* Pt9AgCu2 (P4/mmm), In substituting for Ag, 1 in 4: SOGGA (remark: doubtful: it includes the strain energy of another functional's geometry) substitution energy E_sub -1.49 eV
* Ge₅Si₇ (Pm), C-for-Ge substitution (C_Ge) (site 1 of 5), substituted fraction x = 1/10: PET-OMAD-S (machine-learned potential) substitution energy E_sub 1.17 eV
* Y₃Sc₄N₇ (Imm2), Si-for-N substitution (Si_N) (site 3 of 7), substituted fraction x = 1/14: r²SCAN+rVV10 substitution energy E_sub 6.24 eV
* Mg4Rh2AuCu (R-3m), Sn substituting for Mg (14-fold site), 1 in 16: PET-OMAD-S (machine-learned potential) substitution energy E_sub -0.24 eV
* Mg₄YCu (Cmmm), Pb-for-Mg substitution (Pb_Mg) (site 2 of 6), substituted fraction x = 1/32: r²SCAN+SOC (remark: doubtful: it includes the strain energy of another functional's geometry) substitution energy E_sub -0.74 eV
* Ru₃PtAl₄ (Pmmm), Si-for-Al substitution (Si_Al) (next to 6 Al and 8 Ru), substituted fraction x = 1/16: HSE06 substitution energy E_sub -0.36 eV
* MgLaCuGa (F4̄3m), In-for-Mg substitution (In_Mg), substituted fraction x = 1/8: r2SCAN substitution energy E_sub -0.21 eV
* Ca₃MgN (Pm3̄m), Pb-for-Mg substitution (Pb_Mg), substituted fraction x = 1/8: r²SCAN+rVV10 substitution energy E_sub -2.18 eV
* ordered Mg₀.₂₅Cd₀.₇₅S (P4̄m2), Cl-for-S substitution (Cl_S) (next to 2 Cd and 2 Mg), substituted fraction x = 1/16: r²SCAN+D4 (remark: doubtful: it includes the strain energy of another functional's geometry) substitution energy E_sub 0.92 eV
* enargite Cu₃AsS₄, Hg-for-Cu substitution (Hg_Cu) (site 1 of 2), substituted fraction x = 1/12: BEEF-vdW (remark: doubtful: it includes the strain energy of another functional's geometry) substitution energy E_sub 1.12 eV
* V4AlC2 (Cmcm), B substituting for C, 1 in 12: HSE06 substitution energy E_sub 0.54 eV
* TaV3Mo4 (Pmmm), W substituting for V (site 1 of 2), 1 in 12: OFR2 (remark: doubtful: it includes the strain energy of another functional's geometry) substitution energy E_sub -0.01 eV
* zinc-blende GaP, vanadium-for-Ga substitution, substituted fraction x = 1/27: PET-OMat-S (machine-learned potential) substitution energy E_sub 1.23 eV
* Lu₃Pd₄ (R3̄), Cu-for-Pd substitution (Cu_Pd) (site 2 of 3), substituted fraction x = 1/16: HSE06 substitution energy E_sub 1.58 eV
* Ga7P6As (Cm), Se substituting for P (site 1 of 6), 1 in 12: r2SCAN substitution energy E_sub 0.93 eV
* K₃SeO₄F (I4/mcm), Cl-for-F substitution (Cl_F), substituted fraction x = 1/4: PBEsol (remark: doubtful: this method may have relaxed the cell to another structure than the given one) substitution energy E_sub 1.51 eV
* ScHfZr2N (P2/m), Sn substituting for Zr, 1 in 12: r²SCAN+SOC (remark: doubtful: it includes the strain energy of another functional's geometry) substitution energy E_sub 1.10 eV
* Ga₃Al₃B₂P₈ (R3m), As-for-P substitution (As_P) (site 1 of 8), substituted fraction x = 1/24: LDA (remark: doubtful: it includes the strain energy of another functional's geometry) substitution energy E_sub 0.18 eV
* Ba2WAlO6 (Fm-3m), Ga substituting for Al, 1 in 4: LDA (remark: doubtful: it includes the strain energy of another functional's geometry) substitution energy E_sub 3.32 eV
* Zr₂Pt₂SSe₇ (P3m1), Sb-for-Se substitution (Sb_Se) (site 3 of 7), substituted fraction x = 1/21: MACE-MPA-0 (machine-learned potential) (remark: doubtful: it includes the strain energy of another functional's geometry) substitution energy E_sub 2.20 eV
* Mo₄GaTe₄S₄ (I4̄m2), Se-for-S substitution (Se_S), substituted fraction x = 1/8: SevenNet-0 (machine-learned potential) substitution energy E_sub 0.33 eV
* Y₂Sc₃In₂N₇ (R3m), As-for-N substitution (As_N) (site 3 of 7), substituted fraction x = 1/21: r²SCAN+D3(BJ) substitution energy E_sub 3.65 eV
* LiNbO3-type MgTiO3 (R3c), Ir substituting for Mg, 1 in 8: LDA (remark: doubtful: it includes the strain energy of another functional's geometry) substitution energy E_sub 6.84 eV
* La2TiRh4Si3 (C222), Pb substituting for Si (4-fold site), 1 in 9: HSE06 substitution energy E_sub 1.54 eV